hybrid DFT (HSE06) run on Mn2Ga2Se5, sheet, two layers, turned 180°, Se over a deeper Se (remark: doubtful) finished: CBM depth below vacuum = 4.0 eV
vdW-DF2 run on MgYCuAsP in P3m1, #156, m/n superlattice, m = 1, n = 1 finished: directionally averaged hole effective mass (harmonic mean) = 0.373 mₑ
AFQMC run on davemaoite (monocalcium silicate) in Pm-3m, #221 finished: bulk modulus K = 242 GPa [measured: bulk modulus = 246 GPa (perovskite, third-order Birch-Murnaghan fit, X-ray diffraction compression)]
DFT (PBEsol) run on HfFeZn4 in F-43m finished: bulk modulus K = 147 GPa
GAM run on intermetallic Pt5Ru in Cmmm, #65 finished: enthalpy of formation = 0.0 eV/atom
EAM (force field) run on intermetallic Fe3CoPd2 in P2/m, #10 finished: shear modulus (VRH average) = 50.59 GPa, Young's modulus (Voigt–Reuss–Hill average) = 137.6 GPa, ν_VRH = 0.359, v_L (polycrystal) = 4.927 km s⁻¹, speed of sound (shear waves, polycrystal) = 2.307 km s⁻¹, θ_D from elastic constants = 330.6 K
PBEsol+D3(BJ) run on Zn2SnGeAs4 in I-4, #82, m/n superlattice, m = 1, n = 1 (remark: doubtful: it includes the strain energy of another functional's geometry) finished: enthalpy of formation = -0.1 eV/atom
hybrid DFT (HSE06) run on HfTiW4N2 (hafnium titanium tungsten nitride) in P21/m, #11, m/n superlattice, m = 2, n = 2 finished: computed energy gap = 0.0 eV
MACE-MPA-0 (machine-learned potential) run on Ag4Pb2Se3S3 in Cm, #8, m/n superlattice, m = 1, n = 1 finished: shear modulus (VRH average) = 7.31 GPa, Young's modulus (Voigt–Reuss–Hill average) = 20.81 GPa, highest zone-center phonon frequency of the computed cell = 244.9 cm-1, ν_VRH = 0.422, v_L (polycrystal) = 3.045 km s⁻¹, speed of sound (shear waves, polycrystal) = 1.115 km s⁻¹
Stillinger-Weber (force field) run on Hg2SeS in P-4m2, 3 + 3 superlattice finished: V/N = 27 Å³/atom
DFT (r2SCAN) run on Ni6SnSb (nickel tin antimonide) in R-3m, #166, m/n superlattice, m = 2, n = 2 finished: V/N = 13 Å³/atom
MACE-MPA-0 (machine-learned potential) run on MnCu4ZnGa2 in P4/mmm finished: enthalpy of formation = -0.1 eV/atom
MN15-L run on Na2TiCrSe4 in P2/m finished: magnetic moment per atom = 0.5 μ_B/atom
DFT (r2SCAN) run on Cu4Sn2BiSb (copper tin bismuth antimonide) in P-6m2, #187, m/n superlattice, m = 1, n = 1 finished: enthalpy of formation = 0.1 eV/atom
TASK run on AuO (gold oxide) in C2/m, #12 finished: median energy of optical excitations = 2.405 eV
DFT (r2SCAN) run on CuInSeS in I212121, #24, m/n superlattice, m = 1, n = 1 finished: mean interatomic distance between sulfur and its 4 nearest neighbouring atoms = 2.402 Å